DFT results

CuSbTe [Pmn21] / r²SCAN / bulk modulus 63 GPa
AlTi2N [No. 194] / r²SCAN / V/N 13.1 Å³ per atom
Mg3Si9B36C [No. 160] / r²SCAN / E_f -0.14 eV/atom
AlB2-type MnB2 [P6/mmm] / PBEsol / maximum spin polarization of the phonon-limited current over all directions 0.00 % / magnitude of the mean phonon-limited current spin polarization 0.00 % / ρph(300 K) along the most conductive axis 20.89 uOhm cm
Mg7Nd2 [No. 166] / r²SCAN / plasma energy ħω_p (r2SCAN) 3.01 eV / r2SCAN square-wire resistivity ρ (w = 8 nm, T = 300 K) 82.5 uOhm cm / electrical resistivity due to phonon scattering at 77 K, calculated with Ziman's formula and the r2SCAN functional 14.00 uOhm cm / Drude mean free time of electrons at 300 K from the r2SCAN functional 7.7 fs / phonon-limited temperature coefficient of resistivity α (r2SCAN, 300 K) 0.350 % per K / ratio of the largest to the smallest principal resistivity calculated with r2SCAN 1.11
V7Ge [No. 229] / r²SCAN+rVV10 / theoretical density 6.78 g cm⁻³ / formation energy with respect to competing phases 29 meV atom⁻¹ / atomization energy per atom 4.99 eV/atom / density of states at the Fermi level 0.85 per eV per atom
rocksalt calcium polonide, temperature: 300, bands: hse06, carriers: holes, doping: 19 / strained cells' stresses (r²SCAN) / longitudinal elastic constant cl (input to AMSET) 66 GPa
Mo5Ge3 [No. 140] / PBEsol / E_f -0.17 eV/atom
gamma′-GaSe [R-3m] / HSE06+D3 / E_f -0.67 eV/atom [measured: GaSe (phase not stated): formation enthalpy = -38.5 kcal/mol (298 K)]
In2Te2Se [No. 9] / r²SCAN / theoretical density 5.31 g cm⁻³ / formation energy with respect to competing phases 11 meV atom⁻¹ / atomization energy per atom 2.90 eV/atom
Fe2YGe2 [No. 139] / r²SCAN, with independent particles / film extinction coefficient at 365 nm 1.91 / refractive index n of the film at 365 nm 2.66
V2TiO6 [No. 8] / r²SCAN+U / bulk modulus 151 GPa
FeCaSi4O10 [No. 130] / Meep, on r²SCAN+U with the gap of HSE06 / wire-grid extinction ratio (ER) at λ = 248 nm 0.1 dB / transmittance of the wire-grid polariser at a wavelength of 248 nm 98 %
Pd5InSe [P4/mmm] / r²SCAN+rVV10, from the Fermi surface / mean free-carrier plasma frequency ωpl 3.42 eV
ScHf3Zr2 [P-62m], (0001) surface / r²SCAN / γ_surf 1.84 J m⁻²
diopside (CaMgSi2O6) [C2/c] / r²SCAN / modulus of rigidity 74 GPa / tensile modulus 182 GPa [measured: shear modulus = 67 GPa (clinopyroxene, 298 K), Young's modulus = 170 GPa (diopside, sintered bioceramic)]
BiGa2AlB4O12 [No. 5] / a fit to the RPA's screening (on r²SCAN's bands) / inverse screening radius 1.45 Å⁻¹
Y6Ca2SrO12 [No. 174] / r²SCAN / Debye average elastic wave velocity (vm) 4.05 km/s / longitudinal sound velocity along the fastest direction 7.60 km/s / lowest elastic wave velocity along any direction 3.49 km/s / polycrystalline acoustic impedance 32.2 MRayl / Cahill's glass limit of the phonon thermal conductivity at 300 K 1.10 W/(m·K)
Co2CaAs2(102) [No. 139] / r²SCAN / γ_surf 0.94 J m⁻²
ZnCa2O3 [No. 164] / HSE06 / calculated smallest direct band-gap energy Eg,dir 4.92 eV
Cu6Li(3-2-12) [No. 148] / r²SCAN / work function Φ 4.11 eV
Ru3CoSc4 [No. 139] / r²SCAN, with independent particles / film extinction coefficient at 193 nm 2.59 / refractive index n of the film at 193 nm 0.99
MnRaPF [No. 129] / HSE06 / calculated bandgap energy 2.01 eV
ordered Cd0.25Zn0.75Te [No. 215] / r²SCAN+rVV10 / bulk modulus 49 GPa